First-principles data

r²SCAN+rVV10 gives bis(cyclopentadienyl)ruthenium adsorbed on α-cristobalite SiO2(101) with 4.9 Si-H per nm² (1.63 nm² cell) a nearest-neighbor distance from the molecule's H to surface Si of 3.06 Å and a Q$_{Bader}$(adsorbate) of 0.00 e.